According to MACE-MPA-0 (machine-learned potential), B2 NiMn in Pm-3m, No. 221 (biaxial ε<sub>∥</sub> = -0.5%, (001) plane) has a strain energy E<sub>s</sub> of 0.246 meV per atom and an average in-plane stress (tensile positive) of -0.609 GPa.
At the DFT-PBEsol level, W2SO5 in P4mm (+3.6% shear strain between [001] and [110]) (remark: doubtful: it relaxed to a cell whose proportions differ from the given one's by over 8%) shows a strain energy E<sub>s</sub> of 0.572 meV per atom and a shear stress σ<sub>s</sub> of 0.289 GPa.